Calculated properties

DFT-LDA predicts that LiTiPb2O6 [R3] (remark: doubtful: it includes the strain energy of another functional's geometry) has a formation energy of -2.04 eV per atom.

rVV10 gives C2ZnN2 [I-42d] (remark: doubtful: it relaxed to a cell whose proportions differ from the given one's by over 8%) a volume of 19.2 Å³ per atom.

r²SCAN50 predicts that SbAlCl6 [C2/m] (under biaxial strain of -1% in the (010) plane) has a calculated band gap of 7.09 eV.

r²SCAN+D3(BJ) gives C6H6In2F2Se4 [P-1] (at 1 GPa) a mean electron effective mass of 0.67 electron masses.